Cl1 Cu1 Se1 Te1 (space group P2<sub>1</sub>/c), sheet, 2-layer slab | MS1 | calculated band gap: 1.2 eV
HfTiS2Se2 (space group P2/m), sheet, 2 layers | DFT-LDA | calculated band gap: 0.0 eV
AgCd2GaSe4 (space group Cm) | HSE | calculated band gap: 0.6 eV; vs expt.: AgCd2GaSe4 (phase not stated): band gap 1.7 eV (293 K, approximate value)
Al4 Co1 Ir2 (space group R-3m), (0001) surface, film 19.9 angstroms in thickness | HSE | calculated band gap: 0.0 eV
CaAl2O4 (space group P21/m) | HSEsol | calculated band gap: 6.8 eV
ordered HgS<sub>0.5</sub>Se<sub>0.5</sub> (space group I-42d), (110) surface, film 6.4 angstroms in thickness | HSE | calculated band gap: 1.5 eV
Mo1 Nb2 (space group I4/mmm), (001) surface, film 19.4 angstroms in thickness | r2SCAN+rVV10 | calculated band gap: 0.0 eV
Ag1 N2 Ta1 (space group I-42d) | HSE | calculated band gap: 1.8 eV
Ca1 Cu2 Si1 (space group P6<sub>3</sub>/mmc), (10-10) surface, film 3.5 angstroms in thickness | HSE | calculated band gap: 0.0 eV
ordered CuIn<sub>0.5</sub>Al<sub>0.5</sub>S<sub>2</sub> (space group I-42m), (100) surface, film 8.1 angstroms in thickness | WC | calculated band gap: 0.7 eV
Cd2SnGeP3As (space group P1) | HSE | calculated band gap: 1.2 eV
ordered In<sub>0.5</sub>Al<sub>0.5</sub>N (space group Pna2<sub>1</sub>), (100) surface, film 8.6 angstroms in thickness | HSE | calculated band gap: 2.1 eV; vs expt.: In0.5Al0.5N (alloy, wurtzite, P63mc): optical gap 2.56 eV (film, sputtered on sapphire, degenerate n-type 10^20-10^21 cm-3, Burstein-Moss shifted)
BaMg2 (space group P63/mmc) | HSE | calculated band gap: 0.0 eV
C1 In2 Ti4 (space group I4<sub>1</sub>/amd) | r2SCAN+rVV10 | calculated band gap: 0.0 eV
ordered Hg<sub>0.25</sub>Zn<sub>0.75</sub>S<sub>0.25</sub>Se<sub>0.75</sub> (space group Cm), (010) surface, film 10.0 angstroms in thickness | DFT-LDA | calculated band gap: 1.2 eV
MgS (space group P63mc) | HSE06@PBE | calculated band gap: 4.5 eV
Cs3ClBr2 (space group P-3m1), (10-10) surface, 13.0 Å film | HISS | calculated band gap: 4.5 eV
Ta5Ni8 (space group R-3m), (10-11) surface, 4.1 Å film | HSE | calculated band gap: 0.0 eV
Ag5 Zr3 (space group P4/mmm), (110) surface, film 4.7 angstroms in thickness | HISS | calculated band gap: 0.0 eV
In1 Ni6 Sn1 (space group P-6m2) | r²SCAN | calculated band gap: 0.0 eV
Cs2SiH6 (space group Fm-3m) | DFT-LDA | calculated band gap: 1.9 eV
Br6 Po1 Rb2 (space group Fm-3m), (111) surface, film 18.7 angstroms in thickness | HSE | calculated band gap: 3.4 eV
Ag3 Pt1 (space group C2/m), (010) surface, film 4.2 angstroms in thickness | r²SCAN | calculated band gap: 0.0 eV
Cu1 O1 S1 Sc1 (space group P4/nmm) | DFT-LDA (remark: doubtful: the cells may differ in a second way, such as a distortion that only some of them made, so their differences needn't come from the stated change) | calculated band gap: 1.6 eV